DFT results

Q: What does ωB97X-D3(BJ) give for the transition state (TS) of the reaction Si(CH₃)₃(OCH₃)(g) + Si(OOH)(OSiH₃)₃(g) → Si(CH₃)₃(OOSi(OSiH₃)₃)(g) + CH₃OH(g) (singlet path; second reactant: a molecular model of a hydroperoxide; surface modeled: silica)?
A: The bond-forming H···O distance is 1.01 angstrom and the MBO(H···O) for the bond being formed is 0.78.

Q: What does ωB97X-D3(BJ) give for the transition state of the gas-phase reaction Mo(CO)5 + Si(OH)(NH2)3 → MoH(OSi(NH2)3)(CO)5 (singlet path; second reactant: a molecular model of a silanol on nitride; surface modeled: silicon nitride)?
A: The breaking H–O bond length is 1.55 angstrom, the Mayer bond order (MBO) of the H–O bond being broken is 0.18, the bond-forming Mo···H distance is 1.71 angstrom, the MBO(Mo···H) for the bond being formed is 0.49, the bond-forming Mo···O distance is 2.18 angstrom and the MBO(Mo···O) for the bond being formed is 0.46.

Q: What does ωB97X-D3(BJ) give for the reactant complex of the gas-phase addition MoOF4 + CH3OH → Mo(CH3O)(OH)F4 (singlet)?
A: The distance between the H and O atoms whose bond is broken in the reaction is 0.97 angstrom, the H-O Mayer bond order (bond broken by the reaction) is 0.92, the Mo–O distance (bond formed in the reaction) is 2.21 angstrom, the molybdenum-oxygen bond order from Mayer analysis for the bond that the reaction forms is 0.41, the H–O distance (bond formed in the reaction) is 3.38 angstrom and the hydrogen-oxygen bond order from Mayer analysis for the bond that the reaction forms is 0.00.

Task: estimate the ωB97X-D3(BJ) result for the gas-phase reaction RuO4 + Si(OH)2(OSiH3)2 → RuO3(OSi(OH)(OSiH3)2)(OH) (second reactant: a molecular model of a geminal silanol; surface modeled: silica) (remark: a species has a lower, rearranged form).
Answer: H–O distance in the product (broken bond) 1.86 angstrom, Mayer's bond order for the ruptured hydrogen-oxygen bond in the reaction product 0.02, product Ru-O bond length (bond formed by the reaction) 1.97 angstrom, BO_Mayer(Ru–O) of the new bond in the product 0.73, product H-O bond length (bond formed by the reaction) 0.98 angstrom and BO_Mayer(H–O) of the new bond in the product 0.93

Q: What does ωB97X-D3(BJ) give for the gas-phase reaction CH3C(O)OH + SiH(OSiH3)3 → H2 + Si(OSiH3)3(OC(O)(CH3)) (second reactant: a molecular model of a hydride; surface modeled: silica)?
A: The r(H–O) of the reacting bond in the first reactant is 0.97 angstrom, the Mayer bond order of the reacting H-O bond in the first reactant is 0.95, the length of the silicon–hydrogen bond that reacts in the second reactant is 1.47 angstrom, the Mayer bond order of the second reactant's reacting silicon–hydrogen bond is 0.97 and the partial atomic charge (Hirshfeld) on the reacting silicon of the second reactant is 0.56 e.

Task: estimate the ωB97X-V result for the transition state of the gas-phase reaction MoOF4 + C6H5OH → Mo(OC6H5)(OH)F4 (singlet path; second reactant: a molecular model of a phenolic hydroxyl; surface modeled: an oxidised carbon mask, or a resist).
Answer: breaking H–O bond length 1.27 angstrom, Mayer bond order (MBO) of the H–O bond being broken 0.35, bond-forming Mo···O distance 2.06 angstrom, MBO(Mo···O) for the bond being formed 0.64, bond-forming H···O distance 1.17 angstrom and MBO(H···O) for the bond being formed 0.53

Task: estimate the ωB97X-D3(BJ) result for the transition state of the gas-phase reaction MoOF4 + Si(OH)(CH3)(OSiH3)2 → Mo(OSi(CH3)(OSiH3)2)(OH)F4 (singlet path; second reactant: a molecular model of a silanol beside a methyl; surface modeled: a low-k organosilicate).
Answer: breaking H–O bond length 1.31 angstrom, Mayer bond order (MBO) of the H–O bond being broken 0.31, bond-forming Mo···O distance 2.04 angstrom, MBO(Mo···O) for the bond being formed 0.69, bond-forming H···O distance 1.14 angstrom and MBO(H···O) for the bond being formed 0.57

Task: estimate the ωB97X-D3(BJ) result for the product complex of the gas-phase reaction Hf(CH3O)3Cp + Si(OH)(NH2)3 → Hf(OSi(NH2)3)(CH3O)2Cp + CH3OH (singlet; second reactant: a molecular model of a silanol on nitride; surface modeled: silicon nitride).
Answer: H–O distance (bond formed in the reaction) 1.00 angstrom and hydrogen-oxygen bond order from Mayer analysis for the bond that the reaction forms 0.84

Task: estimate the ωB97X-D3(BJ) result for the reactant complex in the gas-phase reaction of Ru(C₆H₆) with C₆H₅OH to give RuH(OC₆H₅)(C₆H₆) (triplet; second reactant: a molecular model of a phenolic hydroxyl; surface modeled: an oxidised carbon mask, or a resist).
Answer: distance between the H and O atoms whose bond is broken in the reaction 0.96 angstrom, H-O Mayer bond order (bond broken by the reaction) 0.96, Ru–H distance (bond formed in the reaction) 3.73 angstrom, ruthenium-hydrogen bond order from Mayer analysis for the bond that the reaction forms 0.00, Ru–O distance (bond formed in the reaction) 3.69 angstrom and ruthenium-oxygen bond order from Mayer analysis for the bond that the reaction forms 0.00

Q: What does ωB97X-D3(BJ) give for the transition state of the gas-phase reaction Ru(tmm)(CO)2 + C6H5OH → RuH(OC6H5)(tmm)(CO)2 (singlet path; second reactant: a molecular model of a phenolic hydroxyl; surface modeled: an oxidised carbon mask, or a resist; tmm: trimethylenemethane)?
A: The breaking H–O bond length is 1.64 angstrom, the Mayer bond order (MBO) of the H–O bond being broken is 0.17, the bond-forming Ru···H distance is 1.58 angstrom, the MBO(Ru···H) for the bond being formed is 0.61, the bond-forming Ru···O distance is 2.13 angstrom and the MBO(Ru···O) for the bond being formed is 0.50.

Task: estimate the ωB97X-D3(BJ) result for the reactant complex of the gas-phase reaction CoCp(CO) + B(OH)(OSiH3)2 → CoH(OB(OSiH3)2)Cp(CO) (triplet; second reactant: a molecular model of boron's hydroxyl; surface modeled: silica).
Answer: distance between the H and O atoms whose bond is broken in the reaction 0.96 angstrom, H-O Mayer bond order (bond broken by the reaction) 0.90, Co–H distance (bond formed in the reaction) 4.80 angstrom, cobalt-hydrogen bond order from Mayer analysis for the bond that the reaction forms 0.00, Co–O distance (bond formed in the reaction) 4.18 angstrom and cobalt-oxygen bond order from Mayer analysis for the bond that the reaction forms 0.00

Task: estimate the ωB97X-D3(BJ) result for the transition state of the gas-phase reaction CoCp(CO) + Si(OH)(CH3)(OSiH3)2 → CoH(OSi(CH3)(OSiH3)2)Cp(CO) (singlet path; second reactant: a molecular model of a silanol beside a methyl; surface modeled: a low-k organosilicate).
Answer: breaking H–O bond length 1.40 angstrom, Mayer bond order (MBO) of the H–O bond being broken 0.25, bond-forming Co···H distance 1.47 angstrom, MBO(Co···H) for the bond being formed 0.62, bond-forming Co···O distance 1.92 angstrom and MBO(Co···O) for the bond being formed 0.55

Task: estimate the ωB97X-D3(BJ) result for the transition state of the gas-phase reaction Si(CH3)3(OCH3) + cyclo[NHSiH2NHSiH2] → Si(CH3)3(cyclo[NSiH2NHSiH2]) + CH3OH (singlet path; second reactant: a molecular model of a silazane ring of two Si; surface modeled: silicon nitride).
Answer: bond-forming H···O distance 1.33 angstrom and MBO(H···O) for the bond being formed 0.34

Task: estimate the ωB97X-D3(BJ) result for the CH₃CH₂OH + cyclo-(OSiH₂OSiH₂) → CH₃CH₂OSiH₂OSiH₂OH transition state (gas phase) (singlet path; second reactant: a molecular model of a siloxane ring of two Si; surface modeled: silica).
Answer: breaking H–O bond length 1.06 angstrom, Mayer bond order (MBO) of the H–O bond being broken 0.69, breaking Si–O bond length 2.06 angstrom, Mayer bond order (MBO) of the Si–O bond being broken 0.55, bond-forming H···O distance 1.44 angstrom and MBO(H···O) for the bond being formed 0.25

Task: estimate the ωB97X-D3(BJ) result for the transition state for H₂O + Si(OCH₃)(OSiH₃)₃ → CH₃OH + Si(OH)(OSiH₃)₃ in the gas phase (singlet path; second reactant: a molecular model of a methoxy group; surface modeled: silica).
Answer: breaking H–O bond length 1.31 angstrom, Mayer bond order (MBO) of the H–O bond being broken 0.36, breaking Si–O bond length 1.79 angstrom, Mayer bond order (MBO) of the Si–O bond being broken 0.80, bond-forming H···O distance 1.13 angstrom and MBO(H···O) for the bond being formed 0.55

Task: estimate the ωB97X-D3(BJ) result for the gas-phase addition CrO2Cl2 + H2O → CrO(OH)2Cl2.
Answer: H–O distance in the product (broken bond) 3.77 angstrom, Mayer's bond order for the ruptured hydrogen-oxygen bond in the reaction product 0.00, product Cr-O bond length (bond formed by the reaction) 1.74 angstrom, BO_Mayer(Cr–O) of the new bond in the product 1.25, product H-O bond length (bond formed by the reaction) 0.97 angstrom and BO_Mayer(H–O) of the new bond in the product 0.91